{"formula": "Ta5Ru", "sg": "P4/mmm, #123", "xc": "MS-PBEl", "density of electronic states g(E) within roughly 0.2 eV on either side of the Fermi level [states/eV per atom]": 0.707}